| Crystal | Symmetry | Case | Functional | Remark | Result |
|---|---|---|---|---|---|
| CoLaAs2 | P4/nmm | - | r2SCAN meta-GGA | doubtful | lowest optical phonon at the zone centre (negative if imaginary) 24.74 cm⁻¹ |
| Zn3Cu2Au3 | P-62m | (10-10) face, thickness t = 18.1 Å | PET-OMat-S (machine-learned potential) | - | surface energy 0.9 J/m² |